DFT results

[TASK] C vacancy (V_C) near the SiO2/4H-SiC(1-100) interface, interface 1, site 0.2 Å inside 4H-SiC, with 1 O and 3 Si nearest neighbours bonded (remark: one site in one model; shallow levels aren't counted; the defect moves or rebonds away from this site; its rebonding leaves an atom further out short of a bond): lowest-formation-energy charge state with the Fermi level at the valence band edge of 4H-SiC = 1 e, lowest-formation-energy charge state at the 4H-SiC conduction band minimum = 0.00 e